Simulation summary

SOGGA gives a neutral Ti-site vacancy (V_Ti) (site 1 of 2) in orthorhombic Ti6CO2 (space group No. 58) (36-atom simulation cell) a DOS near E_F (about ±0.4 eV) of 0.766 states/eV per atom.

r²SCAN gives Mo substituting for Bi in Pd2BiTe3 (space group P-3m1) (1 in 6) a DOS near E_F (about ±0.4 eV) of 0.525 states/eV per atom.

r²SCAN predicts that a neutral Zn-site vacancy (V_Zn) (site 3 of 5) in tetragonal AlZn7Ca2 (space group No. 115) (30-atom simulation cell) has an average outward relaxation of the first-neighbor shell around the defect of -0.012 Å and a maximum host-atom displacement of 0.094 Å.

HSE predicts that the (100) surface of triclinic CuLi5O4 (space group No. 2) (film thickness 6.6 Å) has a computed electronic band gap of 3.00 eV.

optB86b-vdW predicts that Br on the O site (Br_O) (site 2 of 5) in triclinic MoLi4O5 (space group No. 2) (sublattice concentration 1/20) has a total spin moment per cell of 0.999 μB.

HSE predicts that rhombohedral AlZr6O (space group No. 148) has a computed electronic band gap of 0.00 eV.

HSE gives S on the O site (S_O) (6-fold site) in monoclinic Cd2CaCs2O4 (space group No. 12) (sublattice concentration 1/12) a ΔE_sub of 0.87 eV.

GGA-PBEsol predicts that a 2D sheet of trigonal ZrP2O6F2 (space group No. 164) (1 ML) has an electron affinity (EA) of 3.65 eV.

GGA-PBEsol gives monoclinic Sn2Te5 (space group No. 12) a G_H of 10.70 GPa, a Young's modulus (Voigt–Reuss–Hill average) of 26.76 GPa, a ν_VRH of 0.251, an isotropic aggregate V_P of 2.264 km s⁻¹, a transverse sound velocity v_t of the polycrystalline aggregate of 1.305 km s⁻¹ and a θ_D from elastic constants of 134.4 K.

HSE predicts that the (10-10) surface of trigonal PdCo5 (space group No. 164) (film thickness 13.1 Å) (remark: doubtful: the cells may be in different spin or electronic states, so their differences needn't come from the stated change) has a DOS near E_F (about ±0.2 eV) of 0.200 states/eV per atom, a near-E_F spin polarization of -1.17 % and a maximum site-projected spin moment of 2.405 μB.

r²SCAN gives monoclinic Ti3ZrHf4O4 (space group No. 8) a formation energy from the elements of -1.92 eV/atom.

HSE predicts that the (10-10) surface of PdNiGe (space group P-62m) (16.1 Å film) has a DOS near E_F (about ±0.2 eV) of 0.221 states/eV per atom.

r²SCAN+rVV10+SOC predicts that Cl on the Se site (Cl_Se) (site 2 of 2) in triclinic Sn6Sb2TeSe3 (space group No. 2) (sublattice concentration 1/9) (remark: doubtful: the cells may differ in a second way, such as a distortion that only some of them made, so their differences needn't come from the stated change) has a DOS near E_F (about ±0.4 eV) of 0.348 states/eV per atom.

GGA-PBEsol gives monoclinic Cu2Pd6Ge (space group No. 12) a bulk modulus B of 186 GPa.

r²SCAN+D3(BJ)-ATM predicts that the (101) surface of tetragonal Ga3NbTi4 (space group No. 140) (film thickness 11.2 Å) has a WF of 3.96 eV.

HSE gives the (010) surface of orthorhombic Ga2InP2Sb (space group No. 44) (film thickness 10.3 Å) an electron affinity (EA) of 4.00 eV.

r²SCAN+D3(BJ) predicts that a sheet of Mg2VBr6 (space group C2/m) (2 layers) has an average nearest-neighbor distance of 2.650 Å, a vertical distance between the top and bottom atoms of 9.277 Å and a mean layer spacing of 6.268 Å.

DFT-LDA gives a neutral N vacancy (site 1 of 2) in Hf8C2N3 (space group C2/m) (26-atom cell, from the pure elements) (remark: doubtful: it includes the strain energy of another functional's geometry) a defect formation energy of 4.75 eV.

r²SCAN gives Ti4Pd4Au3 (space group I4/mmm) an a of 3.333 Å, a unit cell dimension c of 31.63 Å, a mass per unit volume of 11.42 g/cm3, an average nearest-neighbor distance of 2.693 Å and a min. internuclear distance of 2.652 Å.

rMS-RPBEl gives CaMg5InGa (space group C2/c) a volume of 24.7 A^3/atom.

HSE gives the (010) surface of NbRu4CuAl4 (space group Amm2) (4.2 Å film) a DOS near E_F (about ±0.2 eV) of 0.411 states/eV per atom.

vdW-DF-cx predicts that the (110) surface of tetragonal ZnLa2Mg (space group No. 123) (film thickness 8.0 Å) (remark: doubtful: it includes the strain energy of another functional's geometry) has a surface energy γ of 1.12 J m⁻².

HSE gives a neutral O interstitial in KPO2F2 (space group Pnma) (24-atom cell) a computed largest energy gap near the Fermi level of 6.416 eV and a computed energy separation between the highest filled and lowest empty states of 6.416 eV.

r²SCAN+SOC predicts that a neutral Y-site vacancy (V_Y) in trigonal In5AgY3 (space group No. 157) (27-atom supercell, referenced to the pure elements) (remark: doubtful: it includes the strain energy of another functional's geometry) has a defect formation energy of 2.42 eV.

PET-OMAD-S (machine-learned potential) predicts that CdZn2STe2 (space group I-4m2) has a formation energy from the elements of -0.46 eV/atom.

r²SCAN predicts that the (100) surface of Nb5W2 (space group I4/mmm) (8.0 Å film) has a DOS near E_F (about ±0.2 eV) of 0.918 states/eV per atom.

HSE predicts that a neutral P-site vacancy (V_P) (next to 3 Ga and 1 In) in monoclinic GaIn2PAs2 (space group No. 6) (24-atom simulation cell) has a computed energy separation between the highest filled and lowest empty states of 0.000 eV.

PBEsol+D3(BJ) predicts that a neutral Sn-on-Se antisite defect (Sn_Se) in triclinic SnK2SeTe (space group No. 2) (30-atom supercell, referenced to the pure elements) (remark: doubtful: it includes the strain energy of another functional's geometry) has a defect formation energy of 3.01 eV.

PET-OMAD-S (machine-learned potential) predicts that orthorhombic Sr2Li4AsPH2 (space group No. 38) has a transverse sound velocity v_t of the polycrystalline aggregate of 3.135 km s⁻¹ and a θ_D from elastic constants of 405.0 K.

r²SCAN predicts that the (110) surface of cubic RuPu (space group No. 221) (film thickness 14.1 Å) (remark: doubtful) has a net magnetic moment μ of 2.17 μB per atom.

OFR2 gives Si on the In site (Si_In) (next to 2 N) in orthorhombic In4N3As (space group No. 25) (sublattice concentration 1/16) (remark: doubtful: it includes the strain energy of another functional's geometry) a ΔE_sub of -0.52 eV.

GGA-PBEsol gives BaSrAg8Zn2 (space group P-6m2) a DOS near E_F (about ±0.4 eV) of 0.399 states/eV per atom, a G_H of 25.41 GPa, a Young's modulus (Voigt–Reuss–Hill average) of 68.24 GPa, a C11 of 101.0 GPa, a C12 of 47.28 GPa and a C13 of 59.57 GPa.